Computed values

monoclinic LuAl2GaO6 in Cm; PBE; ΔH_mix relative to LuGa3O6 (Cm) and LuAl3O6 (Cm) -4.811 meV per atom